First-principles data

Task: estimate the mTASK result for BGa3Al4N8 [P3m1, No. 156].
Answer: electron band mass 0.26 m0

Task: estimate the AK13 result for barium aluminum tantalate (Ba2AlTaO6) [Fm-3m, No. 225] (remark: doubtful).
Answer: electron band mass 1.12 m0

Task: estimate the TASK result for Cu3TaS3Se [R3m, No. 160].
Answer: electron band mass 1.29 m0

Task: estimate the AM05 result for LiTiRuAs [F-43m, No. 216] (remark: doubtful).
Answer: electron band mass 0.73 m0